Simulation summary

Compound & Space group & System & Functional & Nearest-neighbor Ni-Se distance (charge state -2) [Å] & Ni off-site displacement, q = -2 [Å] \\
\hline
2H-MoSe2 & P63/mmc & Ni on Mo's site & HSE06 & 2.29 & 0.66 \\